amorphous oxide of In and Ga in the atomic ratio 2:1, O atom (bonded to 4 In; 2.52 Å from the defect) at interstitial H (charge -1; as H on metal; nearest metals Ga at 1.6 Å, In at 2.1 Å, In at 2.6 Å, In at 3.2 Å and In at 3.5 Å) | DFT (r2SCAN) (remark: such values missed their lab check; a learned potential made the glass; usually not the lowest form at this charge) | quadrupole coupling C_Q of ¹⁷O: -2.39 MHz | field-gradient asymmetry η: 0.79
amorphous oxide of Ga and Zn in the atomic ratio 2:1, O atom (bonded to 2 Ga and 1 Zn; 2.76 Å from the defect) (the higher in coupling of 2 such) at an O vacancy with one H 3.6 Å away (charge -1; as H on metal; the missing O was bonded to 2 Ga and 1 Zn; the metals nearest to the vacant site are Ga at 1.5 Å, Ga at 1.6 Å, Zn at 2.1 Å, Ga at 3.2 Å and Ga at 3.2 Å) | DFT (r2SCAN) (remark: such values missed their lab check; a learned potential made the glass; metals trap two of the electrons; includes a lasting rearrangement of the glass) | quadrupole coupling C_Q of ¹⁷O: 5.85 MHz | field-gradient asymmetry η: 0.57
amorphous oxide of In and Zn in the atomic ratio 2:1, O atom (bonded to 2 In and 2 Zn; 3.68 Å from the defect) at interstitial H (charge +1; as a hydroxyl; nearest metals Zn at 2.4 Å, Zn at 2.6 Å, In at 2.7 Å, In at 2.9 Å and In at 2.9 Å) | LAK on r2SCAN geometries (remark: such values missed their lab check; a learned potential made the glass) | quadrupole coupling C_Q of ¹⁷O: 5.01 MHz
a-InGaZnO (In:Ga:Zn = 1:4:1), O atom (bonded to 2 In, 1 Ga and 1 Zn; 2.84 Å from the defect) at an O vacancy (charge 0; the missing O was bonded to 3 In and 1 Ga; nearest metals Ga at 1.6 Å, In at 1.8 Å, In at 2.6 Å, In at 2.7 Å and Ga at 3.2 Å) | DFT (r2SCAN) (remark: such values missed their lab check; a learned potential made the glass) | quadrupole coupling C_Q of ¹⁷O: 2.55 MHz | field-gradient asymmetry η: 0.34
amorphous In-Ga oxide (In:Ga = 1:5), O atom (neighbours Ga at 1.89 Å (which has 4 O), Ga at 1.92 Å (4 O), Ga at 1.96 Å (4 O); H at 2.20 Å; 1.86 Å from the defect) at an O vacancy holding one H (charge +1; as H on metal; the missing O was bonded to 3 Ga; nearest metals Ga at 1.8 Å, Ga at 1.9 Å, Ga at 2.2 Å, Ga at 3.6 Å and Ga at 3.8 Å) | LAK on r2SCAN geometries (remark: such values missed their lab check; a learned potential made the glass) | quadrupole coupling C_Q of ¹⁷O: 5.42 MHz | field-gradient asymmetry η: 0.22
amorphous In-Ga oxide (In:Ga = 3:1), O atom (bonded to 3 In; 2.72 Å from the defect) at interstitial H (charge -1; as H on metal; nearest metals In at 1.9 Å, In at 1.9 Å, In at 2.4 Å, In at 3.1 Å and In at 3.2 Å) | DFT (r2SCAN) (remark: such values missed their lab check; a learned potential made the glass; usually not the lowest form at this charge) | quadrupole coupling C_Q of ¹⁷O: 6.14 MHz | field-gradient asymmetry η: 0.52
amorphous In-Ga-Zn oxide (In:Ga:Zn = 1:3:2), O atom (bonded to 1 In and 2 Ga at 1.85 to 2.17 Å), defect-free, quenched sample 6 | LAK on r2SCAN geometries (remark: such values missed their lab check; a learned potential made the glass) | quadrupole coupling C_Q of ¹⁷O: 4.62 MHz
InGaZnO4 in a low-density amorphous state at 5.24 g/cm³, O atom (bonded to 2 Ga and 1 Zn; 2.81 Å from the defect) at an O vacancy with one H 4.2 Å away (charge -1; as H on metal; the missing O was bonded to 2 In and 1 Zn; the metals nearest to the vacant site are In at 1.6 Å, In at 1.8 Å, Zn at 2.2 Å, Zn at 2.6 Å and In at 3.4 Å) | LAK on r2SCAN geometries (remark: such values missed their lab check; a learned potential made the glass; metals trap two of the electrons, and in HSE06 such forms are almost never as stable as charge +1; the sign means little, as η is near 1) | quadrupole coupling C_Q of ¹⁷O: 4.09 MHz
amorphous oxide of Ga and Zn in the atomic ratio 1:1, O atom (bonded to 1 Ga and 3 Zn; 3.20 Å from the defect) at an O vacancy (charge +2; the missing O was bonded to 2 Ga and 2 Zn; nearest metals Ga at 2.2 Å, Zn at 2.4 Å, Zn at 2.5 Å, Ga at 2.6 Å and Ga at 3.2 Å) | DFT (r2SCAN) (remark: such values missed their lab check; a learned potential made the glass) | quadrupole coupling C_Q of ¹⁷O: 2.44 MHz | field-gradient asymmetry η: 0.50
amorphous In-Ga oxide (In:Ga = 1:2), O atom (of a hydroxyl; neighbours Ga at 1.96 Å (which has 5 O), In at 2.18 Å (6 O), In at 2.60 Å (4 O); H at 0.979 Å; 0.98 Å from the defect) at interstitial H (charge -1; as a hydroxyl; nearest metals Ga at 2.5 Å, In at 2.7 Å, Ga at 3.1 Å, In at 3.2 Å and Ga at 3.2 Å) | DFT (r2SCAN) (remark: such values missed their lab check; a learned potential made the glass; the structure isn't a minimum in HSE06; metals trap two of the electrons, and in HSE06 such forms are almost never as stable as charge +1; includes a lasting rearrangement of the glass) | quadrupole coupling C_Q of ¹⁷O: -6.03 MHz | field-gradient asymmetry η: 0.85
amorphous oxide of In and Zn in the atomic ratio 1:5, O atom (bonded to 1 In and 3 Zn; 3.65 Å from the defect) at an O vacancy holding one H (charge -1; as H on metal; the missing O was bonded to 1 In and 3 Zn; nearest metals Zn at 1.6 Å, Zn at 1.9 Å, In at 2.1 Å, Zn at 2.5 Å and Zn at 3.1 Å) | HSE06 on r2SCAN geometries (remark: such values missed their lab check; a learned potential made the glass; it may ionize in a larger cell; metals trap two of the electrons, and in HSE06 such forms are almost never as stable as charge +1) | quadrupole coupling C_Q of ¹⁷O: -2.66 MHz
amorphous oxide of In and Zn in the atomic ratio 1:1, O atom (bonded to 1 In and 2 Zn; 3.27 Å from the defect) at an O vacancy holding one H (charge +1; as H on metal; the missing O was bonded to 1 In and 2 Zn; nearest metals Zn at 1.8 Å, Zn at 1.9 Å, In at 2.4 Å, In at 3.4 Å and Zn at 3.5 Å) | LAK on r2SCAN geometries (remark: such values missed their lab check; a learned potential made the glass) | quadrupole coupling C_Q of ¹⁷O: 3.91 MHz
amorphous oxide of In and Ga in the atomic ratio 1:1, O atom (bonded to 2 In and 1 Ga at 2.00 to 2.13 Å), defect-free, quenched sample 7 | LAK on r2SCAN geometries (remark: such values missed their lab check; a learned potential made the glass) | quadrupole coupling C_Q of ¹⁷O: 3.47 MHz
amorphous In-Zn oxide (In:Zn = 1:2), O atom (bonded to 3 In and 1 Zn; 2.71 Å from the defect) at an O vacancy holding two H (charge +2; as one H on metal and a hydroxyl; the missing O was bonded to 1 In and 3 Zn; nearest metals Zn at 1.7 Å, In at 1.9 Å, Zn at 2.2 Å, Zn at 2.7 Å and In at 3.3 Å) | HSE06 on r2SCAN geometries (remark: such values missed their lab check; a learned potential made the glass; the sign means little, as η is near 1) | quadrupole coupling C_Q of ¹⁷O: -2.78 MHz
a-InGaZnO (In:Ga:Zn = 3:1:1), O atom (bonded to 1 In, 1 Ga and 1 Zn; 3.27 Å from the defect) at interstitial H (charge -1; as a hydroxyl; nearest metals In at 2.7 Å, In at 2.7 Å, In at 2.7 Å, In at 2.8 Å and Ga at 3.1 Å) | DFT (r2SCAN) (remark: such values missed their lab check; a learned potential made the glass; metals trap two of the electrons, and in HSE06 such forms are almost never as stable as charge +1; includes a lasting rearrangement of the glass) | quadrupole coupling C_Q of ¹⁷O: 5.24 MHz | field-gradient asymmetry η: 0.74
amorphous In-Ga-Zn oxide (In:Ga:Zn = 3:2:1), O atom (bonded to 3 In and 1 Ga at 1.83 to 2.29 Å), defect-free, quenched sample 3 | LAK on r2SCAN geometries (remark: such values missed their lab check; a learned potential made the glass) | quadrupole coupling C_Q of ¹⁷O: -3.35 MHz